Computed values

Calculations on HfCl4 adsorbed on a full inhibitor layer of ethanol (bound by EtOH + OH* → C2H5O* + H2O; 5.4 per nm²), less one molecule per cell, on amorphous Al2O3 with 7.2 OH per nm² (1.11 nm² cell, gas at 10 Pa) with transition-state theory on optB88-vdW//r2SCAN+rVV10 (remark: not checked against measurements; one patch of a glass that a learned potential made; the slab has a lower form; with estimated vibrations) yield a lg θeq for molecular adsorption at 250 °C, with no reactions considered of 0.0.
Calculations on a shorted capacitor of wurtzite Al0.67Sc0.33N (0001) between Pt(111) electrodes (8 cation planes thick, ordered alloy with zigzag chains of the rarer cation, fcc Pt strained to fit the film, abrupt single-domain model, with 1/3 N removed and 1/3 O added for each outermost cation at its top interface, polarized away from the top interface) with PBEsol on r2SCAN+rVV10 geometries (remark: not checked against measurements) yield an n-type Schottky barrier shift at the top interface with respect to the stoichiometric case of 0.16 eV.
Calculations on SiH2F2 on the (321) surface of molybdenum with r2SCAN+rVV10//rev-vdW-DF2 (remark: the same calculation in rev-vdW-DF2 missed its lab check; some starts fell apart, so it may be short-lived) yield an adsorption energy E_ads (negative = bound) of -2.33 eV and a formation energy relative to HF(g), SiH4(g) and H2(g) of -4.94 eV.
With PBEsol, we obtain for HfO2 in the polar orthorhombic Pca2_1 phase ((001)-oriented film under -3% epitaxial (biaxial) strain, coherent polarization switching through the tetragonal phase) (remark: not checked against measurements) an activation barrier for ferroelectric switching of 84.5 meV per formula unit and a spontaneous polarization Ps (half the switched charge along c) of 63.6 μC/cm2.
Calculations on the aqueous equilibrium [TiF5(H2O)]²⁻ + F⁻ ⇌ [TiF6]³⁻ + H2O with ωB97M-V/SMD//B3LYP-D4 with no outer waters (remark: this method missed its lab check; the method's mean absolute error on like measurements is 8.1 log units) yield a log10 of the complex formation constant at 25 °C of 6.4 and a standard reaction free energy ΔG° at 25 °C of -36.6 kJ mol⁻¹.
With ωB97M-V//PBE0-D3(BJ), we obtain for the gas-phase reaction YCp2(vinyl) → YCp2 + vinyl (remark: not checked against measurements) a bond dissociation enthalpy, ΔH_298 of 353.3 kJ mol⁻¹, a ΔGr at 298 K and 1 bar of 302 kJ mol⁻¹, a ΔGr at 500 K and 1 bar of 266 kJ mol⁻¹ and a ΔGr at 700 K and 1 bar of 231 kJ mol⁻¹.
Calculations on the gas-phase ion-pair formation e⁻ + MnBr(CO)3 → Mn(CO)3⁺ + Br⁻ + e⁻ with r2SCAN-D4//ωB97X-D3(BJ) (remark: not checked against measurements) yield a thermodynamic threshold (T = 0 K) of 7.77 eV.
Calculations on the intrinsic I1 fault on the (0001) plane in hexagonal AlN (aluminum nitride) (P63mc) (n-type, carrier concentration 2×10²⁰ cm⁻³) with r2SCAN yield an excess volume per unit fault area, ΔV/A of 0.025 Å.
Calculations on substitutional Cd in face-centered cubic Rh with RPBE (remark: the same calculation in PBEsol missed its lab check) yield a relaxation volume of 5.4 Å3, a biaxial strain coefficient of the formation energy, (111) plane, tensile strain positive of -120 meV/% and a slope of defect formation energy vs. axial tensile strain, uniaxial stress in the [100] direction of -32 meV/%.
With r2SCAN, we obtain for C on O's site next to interstitial H in beta-Ga2O3 (C2/m) (charge -1, at a 3-fold site of O, Cs symmetry, local vibrational mode: the highest of 4, mainly a stretch of C-H) a ν_anh(0→1) of the uncoupled mode of 3057 cm^-1, a first-overtone band position including anharmonicity of 5997 cm^-1, an anharmonic fundamental frequency with H replaced by D of 2262 cm^-1, a ν(H)/ν(D) (anharmonic) of 1.352 and a relative anharmonic shift from the harmonic wavenumber of -3.7 %.
With harmonic transition-state theory on RPBE//rev-vdW-DF2, we obtain for the reaction Ru(CH3)Cp(CO)2* + O* → Ru(CH2)Cp(CO)2* + OH* on Ru(0001) a 200 °C forward rate constant per site at unit coverages, log10(k/s⁻¹) of -0.8, a 300 °C forward rate constant per site at unit coverages, log10(k/s⁻¹) of 1.5, a 400 °C forward rate constant per site at unit coverages, log10(k/s⁻¹) of 3.2 and a log10 of the reverse rate constant in s⁻¹ at 300 °C, per site at unit coverages of 1.9.
With r2SCAN+rVV10, we obtain for an isolated slab with 5 metal-atom layers built from bulk P21/c Hf0.5Zr0.5O2 in the (-111) orientation (3 HCl adsorbed on each side of the slab per 44 Å² cell, alternating Hf and Zr cation planes) (remark: not checked against measurements) a surface energy (mean of both faces, relative to the crystal and free HCl at 0 K) of -0.23 J m⁻², an energy above the monoclinic bulk (space group P21/c), with HCl referenced to the free molecule at 0 K of -62.7 meV per cation and a total-energy change on adsorption per HCl added to the pristine slab (negative if stabilizing) of -1.516 eV.
Calculations on an As–H defect pair (As_Si–H_i) in α-quartz O2Si (net magnetization 1 μB (q = -1), 0 μB (q = -2), metastable geometry for q = -1) with r2SCAN (remark: one charge is never the lowest (negative U); the pair isn't bound at some charges) yield a total mass-weighted distortion ΔQ (-1/-2) of 4.40 amu^½ Å and a largest atomic displacement between the -1 and -2 charge states of 0.54 Å.
With r2SCAN on r2SCAN+rVV10 geometries, we obtain for a surface In atom (bonded to 5 O; 1.5 Å below the surface's top heavy atom; one of 6 alike) of fluorinated (111) surface of cubic bixbyite In2O3 with 3.4 bridging F atoms per nm² a ground-state QTAIM charge of In of 1.93 e, a q_Bader(In) with the core hole (hole charge included) of 2.35 e and a range of initial-state In 3d5/2 core-level shifts among like atoms (max − min) of 0.14 eV.
Calculations on the reactant complex of the gas-phase reaction HfCpCl3 + Si(OH)(CH3)(OSiH3)2 → Hf(OSi(CH3)(OSiH3)2)Cl3 + CpH (singlet; second reactant: a molecular model of a silanol beside a methyl; surface modeled: a low-k organosilicate) with PW6B95-D3(BJ)//ωB97X-D3(BJ) (remark: not checked against measurements) yield an enthalpy minus the summed enthalpies of the isolated reactants, all at 298 K of -67.3 kJ mol⁻¹.
Calculations on Ge on C's site in C (Fd-3m) (neutral) with HSE06 (partly with r2SCAN force constants) + T-matrix and Boltzmann transport (remark: the same calculation in r2SCAN missed its lab check; rough, as it's largely extrapolated to long waves) yield a κph (T = 300 K, n_def = 1 × 10²¹ cm⁻³) of 190 W m⁻¹ K⁻¹.
Calculations on Cl on O's site in a stack of amorphous Al2O3 between Mo(110) electrodes with 6.2 more O per nm² (1.5 Å from the electrode's outer plane at interface 1, at a site bonded to 1 Al + 3 Mo, 8.9×10¹³ per cm²) with PBEsol (remark: one site in one model; includes a wider rearrangement of the stack; not checked against measurements) yield an E_f(EF,electrode) relative to molecular Cl2 and molecular O2 of 2.91 eV.
With transition-state theory on r2SCAN+rVV10 with RPBE's prefactor, we obtain for a single Ge adatom on Co(0001) (remark: this method missed its lab check on barriers; only a scale, as the barrier is under 3 kT) a hopping rate per path in the easiest direction at 250 °C of 8e+10 s⁻¹ and a hopping rate per path in the easiest direction at 400 °C of 1.4e+11 s⁻¹.
With r2SCAN, we obtain for titanium substituted for copper at the (112)[1-10] symmetrical tilt grain boundary in theta-CuAl2 (solute on the roomiest Cu site, 0.83 nm² of boundary per solute atom) (remark: not checked against measurements) a ΔE_seg from a substitutional site in bulk CuAl2 (negative = attractive) of -1.16 eV.
Calculations on Mg-doped wurtzite ZnO with Mg on 66.7% of cation sites (fully relaxed, single Mg32Zn16O48 SQS) with HSE06 (remark: not checked against measurements) yield an electromechanical coupling factor kt² of 17.5 %.
With ωB97M-V/C-PCM//B3LYP-D4, we obtain for the aqueous reaction Si(OH)3-NHSiH3 + HF + H3O⁺ (Si–N cleavage, silicon nitride cluster model) (3 additional explicit water molecules, 1 M preassociated etchant, associative pathway) (remark: this method missed its lab check; ωB97M-V's Si-N barriers are far below those from measured etch rates) a ΔG‡ at 25 °C (maximum rise in G from the reactants or any prior minimum) of 23.2 kJ mol⁻¹ and a log10 of the Eyring rate constant per bond (s⁻¹) at 25 °C and 1 M preassociated etchant of 8.7.
Calculations on [Fe(H2O)6]^3+ + NCS^- <=> [Fe(NCS)(H2O)5]^2+ + H2O (aqueous) (ligand, in any protonation state: thiocyanate) with r2SCAN-D4/SMD//B3LYP-D4 with 12 explicit outer waters (remark: the same calculation in ωB97M-V/SMD missed its lab check; the method's mean absolute error on like measurements is 1.9 log units) yield a log10 of the complex formation constant at 25 °C of 4.4.
Calculations on O_i in a TiN(001)/a-SiO2/TiN(001) stack with 1.7 extra O atoms/nm² (at a depth of 2.2 Å into the electrode from interface 1, 8.6×10¹³ cm⁻²) with HSE06 (remark: one site in one model; the defect moves or rebonds away from this site) yield a qB(O), the net Bader charge of -1.46 e.
Calculations on the reaction CH2CCHCH* → CH2CCHC* + H* on Si-terminated PtSi(011) (axes b < a < c) with rev-vdW-DF2 (remark: this method missed its lab check) yield an Ea from the adsorbed reactant of 2.30 eV.